{"compound": "GeSSe", "space_group": "P-3m1", "method": "PBE+D3(BJ)", "C33 [GPa]": 33.48, "C44 [GPa]": 10.39, "Poisson's ratio νH in the Hill approximation": 0.275}
{"compound": "zirconium selenide (ZrSe2)", "space_group": "P-3m1", "method": "r2SCAN+rVV10", "C33 [GPa]": 37.73, "C44 [GPa]": 11.24, "Poisson's ratio νH in the Hill approximation": 0.217}
{"compound": "SrGaGeH", "space_group": "P3m1", "method": "DFT-PBEsol", "C33 [GPa]": 63.04, "C44 [GPa]": 40.90, "Poisson's ratio νH in the Hill approximation": 0.184, "longitudinal acoustic velocity (polycrystalline average) [km/s]": 4.583, "isotropic aggregate VS [km/s]": 2.851, "elastic Debye temperature θD [K]": 352.0}
{"compound": "SnC3", "space_group": "P-4m2", "method": "rev-vdW-DF2", "C33 [GPa]": 454.6, "C44 [GPa]": 69.66, "Poisson's ratio νH in the Hill approximation": 0.276, "Vickers hardness (empirical model) [GPa]": 15.29, "longitudinal acoustic velocity (polycrystalline average) [km/s]": 7.319, "isotropic aggregate VS [km/s]": 4.070}
{"compound": "copper indium scandium oxide (Cu2InScO4)", "space_group": "P-3m1", "system": "at the lattice parameters of Cu2InAlO4", "method": "r2SCAN+D3(BJ)", "C33 [GPa]": 548.5, "C44 [GPa]": 2.50, "Poisson's ratio νH in the Hill approximation": 0.433}
{"compound": "scandium indium nitride (Sc2InN3)", "space_group": "I4/mmm", "method": "DFT-PBE", "C33 [GPa]": 300.6, "C44 [GPa]": 133.6}
{"compound": "ScInO3", "space_group": "R3c", "method": "DFT-PBEsol", "C33 [GPa]": 229.0, "C44 [GPa]": 71.18, "Poisson's ratio νH in the Hill approximation": 0.323, "longitudinal acoustic velocity (polycrystalline average) [km/s]": 6.897, "isotropic aggregate VS [km/s]": 3.528, "elastic Debye temperature θD [K]": 511.1}
{"compound": "In2BAs3", "space_group": "P3m1", "method": "DFT-PBE", "C33 [GPa]": 138.9, "C44 [GPa]": 26.78, "Poisson's ratio νH in the Hill approximation": 0.312, "Vickers hardness (empirical model) [GPa]": 3.745, "longitudinal acoustic velocity (polycrystalline average) [km/s]": 4.153, "isotropic aggregate VS [km/s]": 2.171}
{"compound": "GaPO4", "space_group": "I-4", "method": "DFT-r2SCAN", "C33 [GPa]": 62.25, "C44 [GPa]": 18.04, "Poisson's ratio νH in the Hill approximation": 0.205, "longitudinal acoustic velocity (polycrystalline average) [km/s]": 4.217, "isotropic aggregate VS [km/s]": 2.570, "elastic Debye temperature θD [K]": 343.6}
{"compound": "scandium aluminum nitride (ScAlN2)", "space_group": "R-3m", "method": "DFT-PBE", "C33 [GPa]": 492.6, "C44 [GPa]": 132.0}
{"compound": "BAlP2", "space_group": "P-4m2", "method": "DFT (LDA)", "C33 [GPa]": 241.5, "C44 [GPa]": 90.72}
{"compound": "potassium thallium bromide (KTlBr2)", "space_group": "P-3m1", "method": "DFT-PBEsol", "C33 [GPa]": 31.06, "C44 [GPa]": 11.94, "Poisson's ratio νH in the Hill approximation": 0.327, "longitudinal acoustic velocity (polycrystalline average) [km/s]": 2.393, "isotropic aggregate VS [km/s]": 1.214, "elastic Debye temperature θD [K]": 123.4}
{"compound": "gallium sulfide (GaS)", "space_group": "R-3m", "method": "DFT (LDA)", "C33 [GPa]": 41.91, "C44 [GPa]": 12.78, "Poisson's ratio νH in the Hill approximation": 0.235}
{"compound": "chalcopyrite AgAlS2", "method": "DFT-PBE", "C33 [GPa]": 73.07, "C44 [GPa]": 9.25, "Poisson's ratio νH in the Hill approximation": 0.406, "longitudinal acoustic velocity (polycrystalline average) [km/s]": 4.635, "isotropic aggregate VS [km/s]": 1.840, "elastic Debye temperature θD [K]": 222.0}
{"compound": "Sc2GaN3", "space_group": "I4/mmm", "system": "on the lattice of Sc2AlN3", "method": "DFT-PBE", "C33 [GPa]": 408.9, "C44 [GPa]": 156.7}
{"compound": "Pb3SeTe2", "space_group": "P-6m2", "method": "rev-vdW-DF2", "C33 [GPa]": 75.12, "C44 [GPa]": 24.65}